First-principles data

| formula | space group | case | functional | remark | result |
|---|---|---|---|---|---|
| MgZrIrCo | F$\bar{4}$3m, no. 216 | -1.5% biaxial strain in the (110) plane | r²SCAN | - | electronic DOS in a window of about ±0.2 eV centered on the Fermi energy 0.262 states/eV per atom; Fermi velocity averaged over the Fermi surface 3.378 10⁵ m/s; strain energy 7.222 meV per atom; mean in-plane normal stress in the tension-positive convention -5.069 GPa |
| Ga$_{2}$CS | I$\bar{4}$2d, no. 122 | -3.6% biaxial strain in the (100) plane, other dimensions held | HSEsol | - | computed VBM–CBM gap 2.2 eV |
| VNi | P4/mmm, no. 123 | - | MS2 | - | cell volume per atom 11 Å3/atom |
| NiSn | P6$_{3}$/mmc, no. 194 | on the lattice of IrSn | PET-OMat-S (machine-learned potential) | without LO-TO splitting | maximum zone-center phonon frequency (no LO-TO splitting) 154 cm⁻¹ |
| SrCa$_{2}$Zn$_{3}$ | P4/mmm, no. 123 | - | PBEsol | - | second-order elastic constant C$_{33}$ 53.77 GPa; second-order elastic constant C$_{44}$ 26.38 GPa; Drude plasma energy ħω_p averaged over directions 5.005 eV; unscreened plasma energy in the basal plane 5.274 eV; free-carrier plasma energy in the c direction 4.416 eV; mean ρ$_{0}$ × λ over crystal directions 12.95 10⁻¹⁶ Ω m² |
| TaW$_{2}$Mo | Immm, no. 71 | - | HISS | - | polycrystalline transverse sound velocity 2.820 km s⁻¹; elastic Debye temperature θ$_{D}$ 372.1 K |
| CuAgGa$_{2}$O$_{4}$ | P2/m, no. 10 | - | r²SCAN | - | compression modulus 166 GPa |
| B2NP | R3m | +3% biaxial strain in the (10-10) plane | TASK | - | computed VBM–CBM gap 0.2 eV |